Calculations on AuCl3 in #14 (+4.5% shear strain between [001] and [010]) with GW (G0W0 from r2SCAN) yield a theoretical minimum direct energy gap of 3.232 eV and a 50th-percentile optical transition energy of 7.755 eV.

Calculations on Pb4SSe2Te in F222 (+3% biaxial strain in the (110) plane, other dimensions held) with r2SCAN meta-GGA yield a nearest-neighbor distance averaged over all atoms of 3.108 Å, a smallest first-neighbour distance of sulfur of 3.079 Å and a longest S–X distance (X = first-shell neighbor) of 3.170 Å.

With r2SCAN meta-GGA, we obtain for NiPtZr2Si4 in #6 a volume per atom of 16 Å³ per atom.

Calculations on CuNi2In in I-4m2 with SevenNet-l3i5 (machine-learned potential) (remark: without LO-TO splitting) yield a maximum zone-center phonon frequency (no LO-TO splitting) of 223 cm^-1.

With HSE06 hybrid DFT, we obtain for TaMoTiC3 in #156 (-2% uniaxial strain along [0001]) an electronic DOS in a window of about ±0.2 eV centered on the Fermi energy of 0.261 states/eV per atom.

Calculations on SnBa2OS3 in #71 with GGA-PBEsol yield a modulus of rigidity (Hill average) of 30.14 GPa, an E_VRH of 78.14 GPa, a ν (Hill average) of 0.296, a longitudinal sound velocity v_l (polycrystalline) of 4.534 km/s and a polycrystalline transverse sound velocity of 2.438 km/s.

With r2SCAN meta-GGA, we obtain for wurtzite MgTe a Debye temperature (elastic) of 196.4 K.

Calculations on chalcopyrite AgGaSe2 in I-42d with DFT-LDA (remark: doubtful: the gap is so narrow that the bands may be inverted) yield a reciprocal of the direction-averaged inverse hole effective mass of 0.094 m0.

With r2SCAN meta-GGA, we obtain for Y4CNS2 in #10 (-0.8% biaxial strain in the (001) plane) a lattice constant a of 6.303 Å, a cell parameter along the b axis of 3.643 Å, a unit-cell parameter c of 6.653 Å, a mass density of 5.108 g/cc, a nearest-neighbor distance averaged over all atoms of 2.559 Å and a smallest first-neighbour distance of nitrogen of 2.489 Å.

With GGA-PBEsol, we obtain for PdZrGe2 in #129 a reflectivity at 589 nm of 62.69 %, an index of refraction at 589 nm of 2.965, an extinction coefficient κ (λ = 589 nm) of 4.008, an index of refraction at 193 nm of 1.536 and an extinction coefficient κ (λ = 193 nm) of 2.184.

With PET-OMat-S (machine-learned potential), we obtain for SnFeNd3 in #221 (remark: without LO-TO splitting) a maximum zone-center phonon frequency (no LO-TO splitting) of 119 cm^-1.

Calculations on Sc2NiB4 in Ibam (on the lattice of Sc2NiC4) with r2SCAN meta-GGA yield a nearest-neighbor distance averaged over all atoms of 1.801 Å and a B-site bond distance averaged over the first neighbor shell of 1.532 Å.